[r2SCAN+rVV10] Zr3Ru4Bi in P4/mmm, (113) surface: surface energy σ = 1.92 J/m2
[GGA-PBEsol] B₃NiV in Cmcm, (1 7 0)-oriented surface, NM calculation: surface energy σ = 2.41 J/m2
[GGA-PBEsol] GeMgPt in P6̄2m, (202̄1)-oriented surface: surface energy σ = 1.18 J/m2
[r2SCAN meta-GGA] O₄PdRu in Cmmm, (0 2 1)-oriented surface: surface energy σ = 1.24 J/m2
[r2SCAN meta-GGA] CuIn₁₇S₃₆Sb₆ in Pm, (1 0 1)-oriented surface: surface energy σ = 0.21 J/m2
[r2SCAN meta-GGA] AlNbNi₆ in P6₃/mmc, (202̄1)-oriented surface, NM calculation: surface energy σ = 2.48 J/m2
[r2SCAN meta-GGA] Re₄YZr in P6₃mc, (202̄1)-oriented surface: surface energy σ = 2.71 J/m2
[r2SCAN meta-GGA] AlOsRe₄V₃W in I4/mmm, (1 1 8)-oriented surface: surface energy σ = 3.42 J/m2